First-principles data

ordered PbS₀.₂Te₀.₈ in C2/m, #12 was studied in optPBE-vdW (remark: doubtful), where its mean electron mass equals 0.14 electron masses. Within PBEsol, TiMoVCrC2 in P4mm is found to have a volume of 11 Å³ per atom.